Within r2SCAN meta-GGA, cubic AuAl2 (gold dialuminide) in Fm-3m (fluorite, sheared on the (001) plane in the [110] direction, all other stresses relaxed to zero) (remark: not checked against measurements; approximate; only a few wavevectors were tested) is found to have an ideal strength (true stress, limited by elastic instability) of 7.75 GPa and an engineering shear strain at the onset of instability of 13.7 %.

Within r2SCAN meta-GGA, hexagonal TaN (tantalum(III) nitride) in P-62m (ε phase, tension parallel to [0001] under uniaxial-stress conditions) (remark: not checked against measurements; approximate; only a few wavevectors were tested) is found to have an ideal strength (true stress, limited by phonon instability) of 63.3 GPa and a nominal tensile strain at the onset of instability of 17.9 %.

Within r2SCAN meta-GGA, cubic RuSi (ruthenium monosilicide) in Pm-3m (under [211] uniaxial tensile stress) (remark: not checked against measurements; approximate; only a few wavevectors were tested) is found to have an ideal strength (true stress, limited by phonon instability) of 15.2 GPa and a nominal tensile strain at the onset of instability of 7.1 %.